rVV10 gives TlFeO3 (R-3c) (antiferromagnetic order between adjacent (0001) planes) a magnetic moment of 0.0 μB per atom. PBEsol+U predicts that MnO (R-3m) has a highest spin moment of any atom of 4.579 μ_B. As measured, it has an ordered moment of 4.7 μB (NaCl type, rhombohedrally distorted, for Mn).